Calculated properties

α-cristobalite SiO2(101) with 4.9 single silanols per nm², band of the antisymmetric Si-O stretch of O bonded to C and Si (mixed with the skeletal bend at Si bonded to C and three O; one mode per cell) at the reacting site after the step O-H* + Si(nPr)(OMe)3 → O-Si(nPr)(OMe)2* + MeOH, 1.6 nm² cell; r²SCAN+rVV10 (remark: such values missed their lab check in r2SCAN+rVV10; the product may have lower forms); ν̃_harm: 799 cm⁻¹
otherwise H-passivated (110) surface of Si, band of the scissor of AsH2 bonded to Si (one mode per cell) at the reacting site after the step AsH3(g) → AsH2* + H* (at two bonded surface atoms (bare Si and bare Si)), lateral cell size 1.3 nm²; GGA-PBEsol (remark: the product may have lower forms); ν̃_harm: 917 cm⁻¹
β-Si₃N₄, magnesium-for-silicon substitution, charge 0, Cs symmetry, local vibrational mode: the 2nd highest of 6, mostly of atoms other than the defect's Mg; r²SCAN (remark: a nearby empty level may soften the modes too much; may lie within the host's longitudinal optical band); ν_harm: 1155 cm⁻¹
4H-SiC, carbon self-interstitial, 4H polytype, charge +2, Cs symmetry, local vibrational mode: the 2nd highest of 2, an asymmetric Si-C-Si stretch, in a phonon gap; r²SCAN (remark: its lab check passed, but had no case like this); ν_harm: 701 cm⁻¹; harmonic LVM frequency (defect carbon as ¹³C instead of ¹²C): 689 cm⁻¹
monoclinic HfO₂ [P2₁/c], silicon-zirconium pair (Si_Hf–Zr_Hf), charge 0, C1 symmetry, local vibrational mode: the 2nd highest of 2, mainly a stretch of O-Si; PBEsol at r²SCAN's lattice (remark: its lab check passed, but had no case like this; the structure may be metastable in r2SCAN; may lie within the host's longitudinal optical band); ν_harm: 824 cm⁻¹
HfZrO4 [Pc], Ti on Hf's site next to interstitial H, polar orthorhombic phase, Hf and Zr in alternate (001) planes, charge +1, C1 symmetry, local vibrational mode: the highest of 2, mainly a stretch of O-H; r²SCAN; ν_harm: 3624 cm⁻¹; harmonic vibrational frequency of the deuterated defect (H → D): 2635 cm⁻¹; harmonic frequency ω with an O atom 0.97 Å away from the defect's H labeled as ¹⁸O instead of ¹⁶O: 3612 cm⁻¹